Simulation summary

## bare (010) surface of NiSi (space group Pnma, b < a and b < c), surface Ni atom (bonded to H and 4 Si, and to Si of the adsorbate; 0.1 Å below the adsorbate-free surface's top heavy atom) beside reacted SiH2 (split into SiH (on Ni and Si) and H (on Ni)), coverage 0.89 per nm²
r2SCAN+rVV10 results
remark: the thin slab distorts; the surface is metastable, as it has a lower form; other products may be lower
Ni-H bond distance: 1.65 Å
d_min(Ni–Si): 2.28 Å
longest Ni–Si bond length: 2.73 Å
r(Ni_surf–Si_ads): 2.40 Å